DFT results

## IrZrSb [No. 216]
r²SCAN results
formation energy: -1.1 eV per atom

## Mg2Ni3Zn [P63/mmc]
r²SCAN results
formation energy: -0.2 eV per atom

## Mg2As2O7 [No. 5]
r²SCAN results
formation energy: -2.0 eV per atom

## Ta2Sr2O7 [No. 63]
r2SCANh results
formation energy: -3.3 eV per atom

## Sc4Sb3Te [No. 65]
r2SCAN+rVV10 results
formation energy: -1.2 eV per atom

## SnAu4O4 [No. 86]
r²SCAN results
formation energy: -0.4 eV per atom

## Ni7Mn3Ge2 [No. 139]
r²SCAN results
formation energy: -0.2 eV per atom

## Ca2Pt6As3 [P-62m]
r²SCAN results
formation energy: -0.8 eV per atom

## Ir3V [No. 221]
r²SCAN results
formation energy: -0.5 eV per atom

## GeAs4S7 [No. 164]
HSE06+D3 results
formation energy: -0.1 eV per atom

## NbHoSr2O6 [No. 87]
r²SCAN results
formation energy: -3.4 eV per atom

## Ga3RhYGe [No. 63]
r²SCAN results
formation energy: -0.6 eV per atom

## Ir2Ho2Si [No. 15]
r²SCAN results
formation energy: -1.1 eV per atom

## perovskite GaTmO3
r²SCAN results
formation energy: -3.1 eV per atom

## ordered MgSn0.5Ge0.5As2 [No. 82]
r²SCAN results
formation energy: -0.4 eV per atom

## Al2Ga2La [No. 139]
r²SCAN results
formation energy: -0.6 eV per atom